Task: estimate the rVV10 result for YGe₂SbTe₅ [P3m1].
Answer: density 5.787 g/cm^3, mean NN distance 3.016 Å, lattice constant a 4.348 Å, lattice constant c 17.42 Å and mean distance d_avg of the 6 nearest atoms from the Y site 3.103 Å